DFT results

Task: estimate the r²SCAN result for a (10-12) slab of hexagonal Dy5Tl3 (space group P63/mcm).
Answer: vacuum work function 3.66 eV

Task: estimate the r²SCAN result for a (0001) slab of hexagonal TaRhGa (space group P63/mmc).
Answer: vacuum work function 4.00 eV

Q: What does r²SCAN give for a (201) slab of monoclinic YHf5N4 (space group C2/m)?
A: The vacuum work function is 3.48 eV.

Q: What does r²SCAN give for a (10-2) slab of monoclinic Mo6Fe3NiN2 (space group P21)?
A: The vacuum work function is 4.04 eV.

Task: estimate the r²SCAN result for a (211) slab of cubic Ti2MnOs (space group Fm-3m).
Answer: vacuum work function 3.81 eV

Q: What does r²SCAN give for the (110) surface of Cu5Au4 (space group I4/mmm)?
A: The vacuum work function is 4.83 eV.

Q: What does r²SCAN give for a (021) slab of ε-Cu3Sn (space group Pmmn)?
A: The vacuum work function is 4.46 eV.

Q: What does r2SCAN+D4 give for a (001) slab of tetragonal ZrTe (space group P4/nmm)?
A: The vacuum work function is 3.65 eV.

Q: What does r²SCAN give for a (001) slab of orthorhombic BaCaSn2 (space group Pmmn)?
A: The vacuum work function is 1.60 eV.

Q: What does r²SCAN give for a (010) slab of orthorhombic V20BeSi4C7 (space group Cmm2)?
A: The vacuum work function is 4.74 eV.

Q: What does r²SCAN give for a (20-21) slab of hexagonal LaPd3Pt2 (space group P6/mmm)?
A: The vacuum work function is 4.17 eV.

Task: estimate the r²SCAN result for the (100) surface of Ag3Au7 (space group C2/m).
Answer: vacuum work function 4.69 eV

Q: What does r²SCAN give for a (111) slab of cubic Hf2Ir6H (space group Fm-3m)?
A: The vacuum work function is 4.93 eV.

Q: What does r²SCAN give for the (001) surface of CsCu4S3 (space group P4/mmm)?
A: The vacuum work function is 1.18 eV.

Task: estimate the r²SCAN result for a (221) slab of orthorhombic Mn3Ru (space group Cmcm).
Answer: vacuum work function 4.41 eV

Q: What does r²SCAN give for a (31-1) slab of monoclinic Co3In2O8 (space group C2/m)?
A: The vacuum work function is 5.90 eV.

Task: estimate the r²SCAN result for the (103) surface of Y2IrAl8 (space group P4/mmm).
Answer: vacuum work function 4.05 eV

Q: What does r2SCAN+rVV10 give for the (100) surface of HgGeSe (space group P21/m)?
A: The vacuum work function is 4.32 eV.

Q: What does r²SCAN give for a (11-20) slab of hexagonal PrPd3Zn2 (space group P6/mmm)?
A: The vacuum work function is 3.81 eV.

Task: estimate the r2SCAN+rVV10 result for a (110) slab of tetragonal Ta8W (space group I4/mmm).
Answer: vacuum work function 4.94 eV

Task: estimate the r²SCAN result for the (110) surface of SrIr2B2 (space group Fddd).
Answer: vacuum work function 4.09 eV

Q: What does r²SCAN give for a (100) slab of orthorhombic Ni3Sn (space group Pmmn) (no spin)?
A: The vacuum work function is 4.79 eV.

Q: What does r²SCAN give for a (10-10) slab of rhombohedral Sc4AgZn3 (space group R-3m)?
A: The vacuum work function is 3.51 eV.

Q: What does r²SCAN give for the (321) surface of Mg5Ag3 (space group I4/mcm)?
A: The vacuum work function is 3.84 eV.